Calculated properties

Within rev-vdW-DF2, subsurface oxygen occupying an interstitial position in Si-terminated NiSi₂(111) (2.0 O atoms/nm², lowest-energy site 2.58–5.16 Å below the surface) (remark: this method missed its lab check on pure metals; a whole plane shifted sideways, so it may depend on the slab's size) is found to have an E_abs (O reference: H₂O(g) − H₂(g), exothermic if < 0) of 1.11 eV and an energy relative to adsorbed O of 1.11 eV.